At the DFT-LDA level, PtZnIn [#216] shows a calculated band gap of 0.00 eV.
At the DFT (PBEsol) level, Y6Al2N [Fm-3m] shows a min. optical phonon freq. at Γ (imag. as negative) of 51.43 cm⁻¹ and an electron MFP at 300 K of 5.475 nm.
According to r2SCAN+D3(BJ), PdO2 [P63mc] (+1.5% biaxial strain in the (0001) plane) has a calculated band gap of 1.15 eV.
At the DFT-LDA level, Mg2S3O [#4] shows a ΔEf of -1.34 eV atom⁻¹.